Calculated properties

formula	case	theory	remark	result
O interstitial in amorphous InGaZnO4 (cooling rate 270 K/ps)	at a site where it rests at charge 0 as a peroxide ion, with O bonded to Ga at 1.98 Å, Ga at 2.12 Å, and O bonded to In at 2.09 Å, In at 2.22 Å	HSE	a learned potential made the glass; not checked against measurements, and a related check on crystals missed; the RPA puts such levels lower in energy; one site in one model	transition level ε(0/2-) measured down from the CBM 1.25 eV
self-trapped holes (a peroxide at charge +2) in amorphous In-Ga-Zn oxide (In:Ga:Zn = 1:1:4)	on atoms within a few Å of an O site at the top of the valence band, originally bonded to Zn at 1.90 Å, Zn at 2.00 Å, Zn at 2.04 Å, Zn at 2.05 Å	HSE	a learned potential made the glass; not checked against measurements, and a related check on crystals missed; one site in one model; includes a lasting rearrangement of the glass	transition level ε(2+/0) measured down from the CBM 1.61 eV; transition level ε(2+/0) measured from the VBM 0.77 eV